Computed values

Q: What does DFT-PBEsol give for Cd at the Ti position (CdTi) in epsilon-Ti2N (1 of 16 replaced)?
A: The energy of substitution is 4.04 eV.

Task: estimate the TPSS result for V5Rh4Pd [P4/mmm, tetragonal].
Answer: average DOS within approximately ±0.4 eV of the Fermi level 1.050 states/eV per atom

Q: What does r²SCAN+rVV10 give for RbBaBr3 [Pmmn, orthorhombic] (remark: doubtful)?
A: The directional harmonic mean hole mass ⟨1/mh*⟩⁻¹ is 2.888 m_e.

Q: What does BEEF-vdW give for a neutral C vacancy (next to 6 Hf) in Hf2Zr2C3O [R-3m] (32-atom cell, from the pure elements) (remark: doubtful: it includes the strain energy of another functional's geometry)?
A: The E_f is 1.48 eV.

Task: estimate the DFT (r2SCAN) result for a neutral Ta antisite on the Al site (TaAl) (site 1 of 2) in TaPt12Al3 [P4/mmm, tetragonal] (32-atom supercell, elemental reference states).
Answer: E_f -0.29 eV

Task: estimate the r²SCAN+SOC result for the (100) face of ZrAsS [Immm, orthorhombic] (film thickness 5.4 Å) (remark: doubtful: it includes the strain energy of another functional's geometry).
Answer: γ_surf 1.16 J/m2

Q: What does DFT-PBEsol give for CdHg2Zn2Te5 [Cm, monoclinic]?
A: The a is 7.746 Å, the lattice parameter b is 4.472 Å and the cell length c is 18.50 Å.

Q: What does vdW-DF3-opt1 give for In substituting for Al in ScRhGaAl4 [P4/mmm] (1 in 16) (remark: doubtful: it includes the strain energy of another functional's geometry)?
A: The energy of substitution is 0.67 eV.

Task: estimate the hybrid DFT (HSE06) result for Sn substituting for Mg in MgTi [P4/nmm] (1 in 18).
Answer: average DOS within approximately ±0.4 eV of the Fermi level 0.475 states/eV per atom

Q: What does r²SCAN+D4 give for Si at the P position (SiP) in a sheet of MgPSe3 (12.5% Si doping) (remark: doubtful)?
A: The total spin moment per cell is 1 Bohr magnetons.

Task: estimate the DFT-PBEsol result for the (010) surface of Hf3PTe3 [P21/m] (7.6 Å film).
Answer: vacuum work function 4.15 eV

Q: What does r²SCAN+rVV10 give for the (010) face of Pd6Ag5Bi [Cmmm, orthorhombic] (film thickness 6.2 Å)?
A: The γ_surf is 1.59 J/m2.